Calculations on a C atom (bonded to H and 2 C; one of 3 alike) of intact adsorbed pyridine on OH-terminated α-Al2O3(0001) with terminal and bridging OH densities of 5.1 and 5.1 nm⁻², respectively (coverage 0.73 per nm²) with r²SCAN ΔSCF on r²SCAN+rVV10 geometries (remark: a bond of the surface opens) yield a binding energy Eb of the carbon 1s level with respect to the vacuum level of the surface without adsorbates (calibrated to one measured line) of 291.41 eV.

Calculations on a C atom (bonded to H, 2 C and Pt) of intact adsorbed Pt(MeCp)Me3 on amorphous InGaZnO4 with 6.9 OH per nm² (coverage 0.86 per nm²) with r²SCAN ΔSCF on r²SCAN+rVV10 geometries (remark: its lab check passed, but had no case like this; one small patch, and a learned potential made the glass; the surface is metastable, as it has a lower form; partly dissociated, with a bond stretched by over 18%; a bond of the surface opens) yield a binding energy Eb of the carbon 1s level with respect to the vacuum level of the surface without adsorbates (calibrated to one measured line) of 288.63 eV.

Calculations on a C atom (in a molecule with no bond to the surface; bonded to H and 2 C; one of 4 alike) of intact adsorbed benzotriazole on (101) face of alpha-cristobalite SiO2 with 2.4 O-bound trimethylsilyl groups and 2.4 OH groups per square nanometre (coverage 0.61 per nm²) with HSE06 ΔSCF on r²SCAN+rVV10 geometries (remark: its lab check passed, but had no case like this; one of several forms of this termination) yield a binding energy Eb of the carbon 1s level with respect to the vacuum level of the surface without adsorbates (calibrated to one measured line) of 289.98 eV.

With r²SCAN ΔSCF on r²SCAN+rVV10 geometries, we obtain for a C atom (bonded to O and 2 C, and to Pt of the surface; C-O 1.34 Å, C-C 1.43 to 1.53 Å, C-surface Pt 2.24 Å) of intact adsorbed hexafluoroacetylacetone (enol) on clean Pt(111) (coverage 0.94 per nm²) (remark: its lab check passed, but had no case like this) a C 1s core-level binding energy relative to EF (calibrated against one experimental peak) of 285.95 eV.